According to HSE06 on r²SCAN geometries, an O atom (bonded to 1 In and 2 Ga; 2.29 Å from the defect) at interstitial H (charge -1; as a hydroxyl; nearest metals Ga at 2.4 Å, Ga at 2.7 Å, In at 2.7 Å, Ga at 2.8 Å and In at 3.2 Å) in amorphous In-Ga oxide (In:Ga = 1:5) (remark: such values missed their lab check; a learned potential made the glass; it may ionize in a larger cell; metals trap two of the electrons, and in HSE06 such forms are almost never as stable as charge +1) has an oxygen-17 quadrupolar coupling C_Q of 4.84 MHz.

At the LAK on r²SCAN geometries level, an O atom (bonded to 2 In and 1 Zn; 3.10 Å from the defect) at two interstitial H from a split H2 (charge 0; as one H on metal and a hydroxyl; the metals nearest to either H are Zn at 1.8 Å, In at 2.0 Å, Zn at 2.5 Å, In at 2.6 Å and In at 2.6 Å) in amorphous indium-zinc oxide (2:1 In:Zn) (remark: such values missed their lab check; a learned potential made the glass) shows an oxygen-17 quadrupolar coupling C_Q of 4.71 MHz.

According to HSE06 on r²SCAN geometries, an O atom (bonded to 3 In; 3.77 Å from the defect) at an O vacancy holding one H (charge -1; as H on metal; the missing O was bonded to 3 In and 1 Ga; nearest metals In at 2.1 Å, In at 2.2 Å, Ga at 2.5 Å, In at 2.7 Å and In at 3.6 Å) in amorphous indium-gallium oxide (3:1 In:Ga) (remark: such values missed their lab check; a learned potential made the glass; it may ionize in a larger cell; metals trap two of the electrons, and in HSE06 such forms are almost never as stable as charge +1) has an oxygen-17 quadrupolar coupling C_Q of 4.18 MHz.

At the r2SCAN level, an O atom (bonded to 4 In at 2.10 to 2.17 Å) in amorphous indium-zinc oxide (5:1 In:Zn) (defect-free, melt-quenched sample 3) (remark: such values missed their lab check; a learned potential made the glass) shows an oxygen-17 quadrupolar coupling C_Q of 2.04 MHz and an asymmetry parameter of the nuclear quadrupole interaction of 0.30.